Simulation summary

| crystal | symmetry | theory | energy relative to the competing phase assemblage in the random-phase approximation [meV atom⁻¹] |
|---|---|---|---|
| HgAu<sub>2</sub>O<sub>4</sub> | I4<sub>1</sub>/a, no. 88 | the RPA on the rivals' mixture (on r²SCAN's orbitals) | -80 |
| ZnGe<sub>4</sub>Se<sub>5</sub> | R3m, no. 160 | the RPA on the rivals' mixture (on r²SCAN's orbitals) | 78 |
| IrPt<sub>3</sub>Ag<sub>4</sub>As | Amm2, no. 38 | the RPA on the rivals' mixture (on r²SCAN's orbitals) | 132 |
| AuSnTe | P2<sub>1</sub>3, no. 198 | the RPA on the rivals' mixture (on r²SCAN's orbitals) | 13 |
| In<sub>2</sub>Sn<sub>2</sub>Sb<sub>3</sub> | R-3m, no. 166 | the RPA on the rivals' mixture (on r²SCAN's orbitals) | 67 |
| HfTiN2 | I41/amd | the RPA on the rivals' mixture (on r²SCAN's orbitals) | 16 |
| TaNiB | Pnma, no. 62 | the RPA on the rivals' mixture (on r²SCAN's orbitals) | -33 |
| LiIr2SnSi2 | P63/mmc | the RPA on the rivals' mixture (on r²SCAN's orbitals) | 21 |
| Al<sub>3</sub>SiCN<sub>3</sub> | P3m1, no. 156 | the RPA on the rivals' mixture (on r²SCAN's orbitals) | 25 |
| BiScS<sub>3</sub> | R3m, no. 160 | the RPA on the rivals' mixture (on r²SCAN's orbitals) | 87 |
| Zr<sub>2</sub>O<sub>3</sub> | P-4m2, no. 115 | the RPA on the rivals' mixture (on r²SCAN's orbitals) | 24 |
| Hg<sub>2</sub>ZnTe<sub>3</sub> | I-4m2, no. 119 | the RPA on the rivals' mixture (on r²SCAN's orbitals) | 12 |